crystal  symmetry  case  theory  remark  result
Si-I  -  O–N complex (O_i–N_i), total magnetization (μB): 0 for q = +1, 1 for q = 0  HISS  one charge is never the lowest (negative U); one vibration describes it poorly; other motions may carry the capture; from an extrapolated curve; such barriers missed their lab check, and real ones can be far lower  Marcus capture barrier (hole capture at charge 0) 0.17 eV
an In vacancy near the interface of HfO2 on In-terminated InAs(001)  -  6.7 Å into the InAs from interface 2, the lower cation-terminated (001) face of InAs against HfO2, at a site bonded to 4 As  TASK  one site in one model; the defect moves or rebonds away from this site; the same calculation in HSE06 missed its lab check  effective correlation energy U (charge +2) -0.90 eV; effective correlation energy U (charge +1) 1.36 eV
ordered Mg0.25Zn0.75Se  #215  Mg-site Ta (Ta_Mg), alloy with an ordered atomic arrangement  r2SCAN with HSE06 band edges  spin-orbit coupling matters here, and is left out; less sure for a partly filled d or f shell; an unsure finite-size correction; the host's gap may be too narrow  transition level above valence band (+3/+2) 0.69 eV; transition level below conduction band (+3/+2) 1.95 eV
4H-SiC  #186  Si-site vanadium neighboring C-site P, 4H polytype, charge 0, spin 1, on the quasi-cubic site of C and the quasi-cubic site of Si, about C3v symmetry, nucleus: Si with 3 C at 1.86 to 1.88 Å and 1 P at 2.15 Å, 3.72 Å from the atom with the most spin, mean of 3 alike  HSE06  -  net spin on the atom (in its Voronoi cell) 0.011 electrons; net s spin on the atom (in its PAW sphere) 0.002 electrons; net p spin on the atom (in its PAW sphere) 0.005 electrons
amorphous indium-zinc oxide (1:1 In:Zn)  -  O atom (bonded to 2 In and 2 Zn; 2.79 Å from the defect) at an O vacancy holding one H (charge -1; as H on metal; the missing O was bonded to 1 In and 2 Zn; nearest metals Zn at 1.8 Å, In at 2.4 Å, Zn at 2.4 Å, In at 3.4 Å and Zn at 3.7 Å)  HSE06 on r2SCAN geometries  such values missed their lab check; a learned potential made the glass; it may ionize in a larger cell; metals trap two of the electrons, and in HSE06 such forms are almost never as stable as charge +1  quadrupole coupling C_Q of ¹⁷O -3.73 MHz
F_O defect in a-In-Ga-Zn-O with a cation ratio of In:Ga:Zn = 1:1:2  -  at the oxygen site bound to zinc at 1.97 and 2.07 Å and to indium at 2.13 and 2.29 Å prior to defect formation  HISS  a learned potential made the glass; not checked against measurements; one site in one model  Fermi level, counted upwards from the conduction band minimum, at which the ion takes two electrons and parts into a neutral O vacancy and a distant ion (charge +1) 0.32 eV
transition state in the aqueous cleavage of the Ti-N bond of TiF3-NH2 (a cluster model of the oxidised surface of a nitride of Ti) by acid hydrolysis with H3O⁺  -  3 further explicit waters, etchant at 1 mol/L, hydrolysis; at this point: Ti-N breaks  ωB97M-V/SMD//B3LYP-D4  -  Ti-N Wiberg bond order (bond to the leaving group) 0.07; intrinsic atomic orbital charge on the central Ti 1.67 e; intrinsic atomic orbital charge on the leaving N -0.87 e
diamond-cubic Ge  -  N–Al complex (N_Ge–Al_Ge), at the measured lattice, charge -1, spin 1/2, about Cs symmetry, nucleus: Ge with 3 Ge at 2.45 to 2.46 Å, with the most spin  PBEsol on HSE06 geometries  this charge is never the stable one  net spin on the atom (in its Voronoi cell) 0.284 electrons
reaction Zr(C2H4)I3* → ZrI3* + C2H4* on Al-terminated D0₂₃-ZrAl3(110)  -  -  r2SCAN+rVV10//rev-vdW-DF2  the same calculation in rev-vdW-DF2 missed its lab check; no saddle was found on the path  energy of the proposed path's top above the adsorbed reactant 0.73 eV
beta-Ga2O3  C2/m  Hf on Ga's site next to interstitial H, in its lowest form at each charge  DD-r2SCAN  the pair may not be bound; not checked against measurements  lowest principal value of the elastic dipole (positive if it expands the crystal) (charge +2, Fermi level at the valence band top) 11.9 eV; middle principal value of the elastic dipole (positive if it expands the crystal) (charge +2, Fermi level at the valence band top) 14.2 eV; highest principal value of the elastic dipole (positive if it expands the crystal) (charge +2, Fermi level at the valence band top) 15.7 eV
gas-phase reaction HfCpCl3 + Si(OH)(OSiH3)3 → Hf(OH)Cl3 + Si(OSiH3)3(cyclo[CHCHCHCHCH])  -  second reactant: a molecular model of a lone silanol; surface modeled: silica  ωB97M-V//ωB97X-D3(BJ)  another of the model's groups binds in the highest saddle, which may lie too low  Eckart tunneling factor at the highest transition state (100 °C) 1; Eckart tunneling factor at the highest transition state (200 °C) 1; Eckart tunneling factor at the highest transition state (300 °C) 1; Eckart tunneling factor at the highest transition state (400 °C) 1
amorphous indium-zinc oxide (5:1 In:Zn)  -  Zn atom (bonded to 4 O; 3.36 Å from the defect) at an O vacancy (charge 0; the missing O was bonded to 3 In; nearest metals In at 1.8 Å, In at 1.9 Å, In at 2.2 Å, Zn at 3.4 Å and Zn at 3.5 Å)  r2SCAN  not checked against measurements; a learned potential made the glass; it may ionize in a larger cell; includes a lasting rearrangement of the glass; with the core hole its sign may differ  initial-state Zn 1s binding-energy shift (relative to its element's mean in the defect-free film) 0.13 eV; initial-state Zn 1s binding-energy shift (relative to the same atom without the defect) 0.09 eV
polar o-HfO2 (011) (bulk Pmn2_1, free-standing slab, 5 cation layers)  -  indexed on a 3.4 × 5.1 × 3.8 Å cell, at -1.5% biaxial strain, bare, faces named by its polarization as cut  LDA on r2SCAN+rVV10 geometries  not checked against measurements; the film left that phase as it relaxed, and what it became depends on the search  excess energy per surface area (mean of both faces, relative to the equally strained crystal) 1.122 J/m²; energy relative to the bulk monoclinic (P21/c) phase without strain 394.4 meV per cation; vacuum level at the polarization's positive face minus that at its negative face 0.00 eV
monolayer CuAlP2S6 in the CuInP2S6 structure  -  upward-pointing dipole, relaxed from a polar starting structure  r2SCAN  not checked against measurements; another form is lower than the polar one  lattice constant 5.969 Å; thickness between its outer atomic planes 3.21 Å; out-of-plane 2D polarization (positive upward) 5.87 pC/m; electrostatic potential step (vacuum above minus below) 0.663 V
Ni in place of one Si atom in the top plane of the Si-terminated C49-TiSi2(021) surface  -  axes a < c < b, Ni relaxes off the site  BEEF-vdW on rescaled rev-vdW-DF2 geometries  the same calculation in rev-vdW-DF2 missed its lab check on pure metals; the real surface would probably be partly covered by its own adatoms  substitution energy (Ni taken from ferromagnetic solid Ni, Si returned to solid Si) 0.43 eV
substitutional In on an Hf site near the amorphous HfO2/amorphous In2O3 interface  -  depth 2.2 Å in a-HfO2 from interface 1, CN(O) = 6, EF at the a-In2O3 VBM, chemical potentials from tetragonal In and hcp Hf  HISS  one site in one model; a hybrid's energy for a metal is a doubtful reference; not checked against measurements  formation energy (charge +1) 5.12 eV; formation energy (charge 0) 7.67 eV; formation energy (charge -1) 9.18 eV